Calculated properties

Mg16AuZn12 (Cm) by DFT (r2SCAN) → gold 5d density of states at the Fermi energy per eV per gold atom 0.040, zinc 3d density of states at the Fermi energy per eV per zinc atom 0.006
TlBiCu2Cl6 (R-3) by hybrid DFT (HSE06) → calculated smallest direct band-gap energy E_g,dir 3.42 eV, calculated E_g (with SOC) 2.34 eV, calculated min. direct gap (incl. SOC) 2.45 eV
BiSbTe3 (P21/m) by r2SCAN+rVV10 → zz component of the Bi electric-field-gradient tensor in its principal axis system 2.87 ×10²¹ V/m², η_Q(Bi) 0.30, magnitude of the Bi quadrupole coupling constant 29.3 MHz, highest ν_NQR(Bi) 4.84 MHz, zz component of the Sb electric-field-gradient tensor in its principal axis system -3.29 ×10²¹ V/m², η_Q(Sb) 0.73
Cs3Np3ZrS8 (R-3m) by r2SCAN+rVV10 → onset of opposite-spin states below the top of the valence band 2.18 eV, onset of opposite-spin states above the bottom of the conduction band 0.33 eV
Mn2Fe3Sn(PO4)6 (P1) by hybrid DFT (HSE06) → calculated smallest direct band-gap energy E_g,dir 0.69 eV
KCaMnBr6 (P-31c) by r2SCAN+U+rVV10 → ⟨q_Bader⟩(K) 0.85 e, ⟨q_Bader⟩(Ca) 1.56 e, ⟨q_Bader⟩(Mn) 1.44 e, ⟨q_Bader⟩(Br) -0.64 e
CeRh4B4 (P4_2/nmc) by DFT (r2SCAN) → avg. Bader vol. (Ce) 16.9 Å3, avg. Bader vol. (Rh) 14.6 Å3, avg. Bader vol. (B) 7.8 Å3
Rb3Na2PuF9 (P-3m1) by r2SCAN+U → ⟨q_Bader⟩(Rb) 0.90 e, ⟨q_Bader⟩(Na) 0.90 e, ⟨q_Bader⟩(Pu) 2.71 e, ⟨q_Bader⟩(F) -0.80 e
Ba7SiO4(BO3)3Br (P6_3mc) by DFT (r2SCAN) → energy offset between the first and second valence bands 0.00 eV
TlMo3Se3 (P6_3/m) by r2SCAN+rVV10 → thallium 6s density of states at the Fermi energy per eV per thallium atom 0.00, thallium 6p density of states at the Fermi energy per eV per thallium atom 0.005, molybdenum 4d density of states at the Fermi energy per eV per molybdenum atom 0.030, selenium 4p density of states at the Fermi energy per eV per selenium atom 0.004
ZrTiAu2Ge4 (P4mm) by DFT (r2SCAN) → bare Drude plasma energy 3.89 eV, lowest principal unscreened plasma frequency 3.56 eV, energy of the lowest plasmon mode 15.89 eV, negative of the ratio of the real to the imaginary part of the permittivity at 633 nm 0.02, solar-weighted absorptance of an optically thick sample 38 %, visible transmittance T_vis at a film thickness of 10 nm 16 %
YAu2ZnAl (I-4m2) by DFT (r2SCAN) → number of 3p electrons per aluminum atom in filled states 2.7, barycentre of the filled part of the Al 3p band referenced to the Fermi energy -3.64 eV
NaBeInF4 (P2_1/m) by r2SCAN+rVV10 → avg. Bader vol. (Na) 7.6 Å3, avg. Bader vol. (Be) 1.3 Å3, avg. Bader vol. (In) 30.0 Å3, avg. Bader vol. (F) 15.2 Å3
CsRbSnTeS2 (C2/m) by r2SCAN+rVV10 → zz component of the Cs electric-field-gradient tensor in its principal axis system 3.36 ×10²¹ V/m², η_Q(Cs) 0.86, magnitude of the Cs quadrupole coupling constant 0.279 MHz, highest ν_NQR(Cs) 0.055 MHz, zz component of the Rb electric-field-gradient tensor in its principal axis system 2.30 ×10²¹ V/m², η_Q(Rb) 0.66
NaUI4 (C2/m) by r2SCAN+rVV10 → zz component of the Na electric-field-gradient tensor in its principal axis system 0.34 ×10²¹ V/m², η_Q(Na) 0.08, magnitude of the Na quadrupole coupling constant 0.849 MHz, highest ν_NQR(Na) 0.425 MHz
Ca2Ga5Al3 (P-4m2) by DFT (r2SCAN) → colour parameter L* 83, color coordinate a* 1, colour coordinate b* -2, C* value in CIELAB color space 3